DFT results

the gas-phase reaction Ta(NMe2)3 → Ta(NMe2)2 + NMe2 / a collision-limit estimate on ωB97M(2)//PBE0-D3(BJ) (remark: not checked against measurements) / log10 of an upper bound on the high-pressure rate constant in s⁻¹ at 200 °C: -21.2 / log10 of an upper bound on the high-pressure rate constant in s⁻¹ at 300 °C: -14.1 / log10 of an upper bound on the high-pressure rate constant in s⁻¹ at 400 °C: -9.1